Calculated properties

DFT (PBEsol) predicts that Mo2Cr3Fe (space group R-3m) (remark: without LO-TO splitting) has a highest Γ-point phonon frequency of 394 1/cm.